Relaxed structures from a DFT study of a free-standing (111) film of 2 cation layers cut from polar orthorhombic (Pca21) HfO2; polar axis c, with 4 × (O replaced by 2 F) on each face per 45 Å² cell

They can include metastable forms, forms that only their symmetry keeps from distorting, and reference structures, such as a clean host or a free molecule. Many lattices were held, and may come from another functional. Learned potentials proposed many of the starting structures, and made any amorphous part.

A film (16 F, 8 Hf and 8 O atoms), relaxed in r2SCAN+rVV10:
32
Lattice="7.1084 0 0 3.5377 6.319 0 0 0 23.1" pbc="T T F"
F 3.133 4.833 6.994
F 6.077 1.391 7.606
F 7.999 3.036 7.807
F 5.633 4.223 8.003
F 8.115 5.842 8.043
F 1.279 0.207 8.38
O 3.693 2.551 8.696
Hf 3.64 4.687 8.783
Hf 1.863 1.948 9.243
Hf 5.167 1.235 9.263
Hf 7.177 4.554 9.283
O 9.049 3.965 9.733
F 6.774 2.524 9.793
O 3.494 0.173 10.046
O 10.081 6.262 10.174
F 5.156 4.573 10.309
O 1.555 1.422 11.182
O 4.664 2.14 11.27
F 7.21 4.249 11.436
Hf 3.305 0.766 12.019
Hf 0.095 0.093 12.121
O 3.495 4.347 12.335
Hf 5.47 3.658 12.382
F 8.616 6.183 12.549
O 5.526 5.738 12.727
F 6.659 1.951 12.891
F 2.83 1.996 13.622
F 7.905 4.034 14.038
Hf 2.715 4.005 14.243
F 4.86 3.43 14.279
F 10.359 5.959 14.276
F 2.885 3.721 16.106

A film (16 F, 8 Hf and 8 O atoms), relaxed in r2SCAN+rVV10:
32
Lattice="7.1084 0 0 3.5377 6.319 0 0 0 23.2" pbc="T T F"
F 3.25 4.58 7.01
F 5.724 1.799 7.663
F 8.007 3.182 7.906
F 5.605 4.569 8.075
F 8.657 5.793 8.317
F 0.871 0.445 8.433
F 3.647 2.634 8.761
Hf 3.517 4.856 8.847
Hf 7.2 4.546 9.307
Hf 5.294 1.358 9.466
Hf 1.702 1.976 9.532
O 3.384 0.301 9.886
O 9.115 3.931 9.914
O 6.806 2.661 9.992
F 5.045 4.597 10.359
O 10.004 6.307 10.423
O 4.501 2.109 11.305
O 1.52 1.313 11.384
F 7.192 4.669 11.498
Hf 3.311 0.522 12.007
Hf 5.425 3.628 12.34
Hf 0.066 0.051 12.367
O 3.458 4.299 12.422
F 8.626 6.297 12.85
F 6.633 2.004 12.902
O 5.471 5.664 12.899
F 2.915 1.826 13.621
F 7.991 3.916 14.065
F 4.909 3.324 14.258
Hf 2.783 3.797 14.335
F 3.268 5.784 14.465
F 2.94 3.441 16.19

A film (16 F, 8 Hf and 8 O atoms), relaxed in r2SCAN+rVV10:
32
Lattice="7.1084 0 0 3.5377 6.319 0 0 0 22.9" pbc="T T F"
F 3.506 4.559 6.988
F 6.209 5.054 7.346
F 5.733 2.092 7.582
F 7.987 3.015 7.715
F 8.679 5.831 8.075
F 0.742 0.421 8.298
F 3.549 2.516 8.456
Hf 7.082 4.536 8.936
Hf 3.456 4.816 8.852
Hf 5.177 1.286 9.218
Hf 1.773 1.881 9.253
O 3.358 0.259 9.623
O 8.995 3.86 9.691
F 6.831 2.538 9.829
O 5.168 4.388 9.826
O 6.355 0.003 10.277
O 4.438 2.061 11.004
O 1.509 1.26 11.111
F 7.182 4.658 11.284
Hf 3.295 0.456 11.776
Hf 5.345 3.685 11.931
O 3.398 4.347 12.102
Hf 7.138 0.105 12.178
F 6.61 2.1 12.517
F 5.055 0.057 12.71
O 5.423 5.658 12.657
F 2.86 1.804 13.344
F 4.874 3.289 13.885
F 8.014 3.908 13.861
Hf 2.805 3.773 14.062
F 3.286 5.771 14.226
F 2.986 3.422 15.912

A film (16 F, 8 Hf and 8 O atoms), relaxed in r2SCAN+rVV10:
32
Lattice="7.1084 0 0 3.5377 6.319 0 0 0 21.4" pbc="T T F"
F 3.448 4.74 7.012
F 6.025 1.586 7.493
F 8.185 3.155 7.92
F 5.728 4.418 8.181
F 8.705 5.623 8.285
F 1.004 0.299 8.481
O 3.758 2.626 8.628
Hf 3.623 4.712 8.882
Hf 5.286 1.275 9.217
Hf 2.02 1.881 9.252
Hf 7.317 4.547 9.398
O 3.402 0.254 9.687
F 6.836 2.566 9.794
O 9.15 3.754 10.086
O 6.389 0.04 10.416
F 5.086 4.554 10.465
O 4.489 2.048 11.068
O 1.697 1.409 11.272
O 7.377 4.777 11.457
Hf 3.462 0.455 11.809
F 6.657 2.428 12.181
Hf 8.655 3.388 12.433
O 3.192 4.57 12.357
Hf 4.879 3.522 12.468
Hf 7.103 0.318 12.585
F 5.452 5.657 12.817
F 5.087 0.444 13.018
F 3.336 2.223 13.169
F 1.127 1.714 13.662
F 8.011 4.291 13.958
F 5.381 3.336 14.268
F 3.419 6.068 14.388

A film (16 F, 8 Hf and 8 O atoms), relaxed in r2SCAN+rVV10:
32
Lattice="7.1084 0 0 3.5377 6.319 0 0 0 21.4" pbc="T T F"
F 3.402 4.623 7.005
F 5.757 1.636 7.364
F 8.316 3.199 7.786
F 5.645 4.457 8.149
F 0.869 0.351 8.257
F 8.738 5.647 8.279
F 3.712 2.591 8.52
Hf 3.593 4.794 8.87
Hf 5.42 1.312 9.215
Hf 1.831 1.845 9.241
Hf 7.312 4.481 9.293
O 3.324 0.275 9.596
O 6.948 2.537 9.652
O 2.135 3.729 10.015
O 10.02 6.31 10.327
F 5.048 4.54 10.434
O 4.47 2.057 10.944
O 1.656 1.392 11.258
O 7.411 4.781 11.341
Hf 3.443 0.439 11.681
F 6.632 2.417 12.152
Hf 8.639 3.401 12.36
Hf 4.855 3.51 12.397
O 3.177 4.584 12.356
Hf 7.121 0.329 12.592
F 5.465 5.642 12.761
F 5.089 0.438 12.887
F 3.332 2.201 13.058
F 1.128 1.749 13.641
F 7.94 4.319 13.853
F 5.336 3.338 14.204
F 10.515 6.116 14.395

A film (16 F, 8 Hf and 8 O atoms), relaxed in r2SCAN+rVV10:
32
Lattice="7.1084 0 0 3.5377 6.319 0 0 0 22.9" pbc="T T F"
F 3.209 4.316 6.986
F 1.353 1.851 7.229
F 6.344 0.189 8.147
F 5.559 4.091 8.065
F 7.502 6.068 8.25
Hf 3.571 4.648 8.799
O 3.731 2.422 8.974
Hf 1.833 1.922 9.05
F 5.101 6.179 9.06
O 8.751 3.947 9.252
F 6.784 2.338 9.462
Hf 6.86 4.583 9.538
Hf 5.1 0.975 9.616
F 4.976 4.222 10.485
O 10.05 6.028 10.553
O 7.225 6.204 10.626
F 1.877 1.605 11.133
O 4.818 1.886 11.443
F 7.113 3.756 11.486
Hf 3.436 0.721 12.52
Hf 3.414 6.067 12.487
Hf 5.39 3.438 12.651
O 3.382 3.986 12.653
O 5.416 5.637 12.7
F 6.81 1.683 12.954
O 8.421 5.749 13.06
F 2.095 1.941 13.689
F 4.527 2.065 13.927
F 6.868 3.822 14.117
Hf 8.952 3.984 14.061
F 3.208 5.489 14.581
F 9.016 3.657 15.914

A film (16 F, 8 Hf and 8 O atoms), relaxed in r2SCAN+rVV10:
32
Lattice="7.1084 0 0 3.5377 6.319 0 0 0 21.8" pbc="T T F"
F 3.305 4.311 6.999
F 5.575 1.666 7.419
F 2.502 1.012 7.691
F 8.028 3.21 8.041
F 5.58 4.646 8.231
F 8.67 5.569 8.451
Hf 3.525 4.681 8.812
O 0.22 0.33 9.013
F 3.872 2.648 9.067
Hf 5.4 1.242 9.242
Hf 1.669 1.706 9.268
Hf 7.144 4.515 9.535
O 3.476 0.324 10.006
O 6.603 2.641 9.988
O 9.105 3.781 10.179
F 4.903 4.639 10.539
F 5.879 0.204 11.113
O 1.581 1.388 11.364
F 4.289 2.321 11.587
O 7.19 4.697 11.666
Hf 3.325 0.431 12.106
Hf 8.658 3.309 12.31
F 3.26 4.573 12.499
Hf 5.396 3.791 12.591
O 6.858 2.399 12.818
Hf 7.077 0.416 12.939
O 5.358 5.788 13.027
F 4.959 0.412 13.328
F 2.681 1.97 13.456
F 8.335 4.195 13.985
F 4.839 3.412 14.337
F 7.102 0.384 14.801
